Simulation summary

HSE06 on r²SCAN geometries run on SiC (P6₃mc, #186), Si-site Mo impurity at the basal 90° Shockley partial dislocation with C core, 4H polytype, Burgers vector 1/3⟨1-100⟩, line along ⟨11-20⟩, glide plane (0001), core structure: glide set, with the single-period reconstruction, one defect per 12.3 Å of line (remark: not checked against measurements) finished: +1/0 charge-state transition energy in the bulk crystal, away from the dislocation, referenced to the bulk valence band edge = 1.19 eV, 0/-1 charge-state transition energy in the bulk crystal, away from the dislocation, referenced to the bulk valence band edge = 3.08 eV